compound	symmetry	system	functional	remark	result
Ta$_{5}$Ti$_{2}$	R$\bar{3}$m	-	PBEsol+DMFT	-	largest lasting moment of a d shell in the paramagnet 0.271 μB; largest instantaneous moment of a d shell 1.626 μB; mass enhancement of the quasiparticles 1.095
PbTi3O7	P21/m	+3% uniaxial strain along [010], other dimensions held	HSE06	-	calculated smallest direct gap 3.708 eV
SrAl2S4	I422	-	LDA	doubtful: it includes the strain energy of another functional's geometry	energy of formation -1.56 eV/atom
TiHf$_{2}$S$_{6}$	R$\bar{3}$	external pressure of 2 GPa	r2SCAN+D3(BJ)	-	calculated band gap 0.59 eV
SnGePb4	Cm	at 2 GPa	r²SCAN	-	volume 35.5 Å³/atom
Ti2CrN3	I4/mmm	-0.75% biaxial strain in the (001) plane	LAK	-	net moment 0.34 μB/atom
SnCuMn	Pnma	-	r²SCAN	-	net moment 1.25 μB/atom
K2N2Cl	C2/m	+1.5% uniaxial strain along [100]	PBEsol	-	calculated band gap 0.00 eV
Ru$_{3}$Ta	Pm$\bar{3}$m	constrained to the VRu$_{3}$ lattice	PBEsol	-	calculated band gap 0.00 eV
Au$_{2}$YMg	P4/mmm	-	PBEsol	-	energy of formation -0.73 eV/atom
ZnLuAlTe4	I-4	-	r²SCAN	-	volume 34.9 Å³/atom
CoTa$_{2}$B$_{2}$	Immm	-	r²SCAN	-	volume 10.9 Å³/atom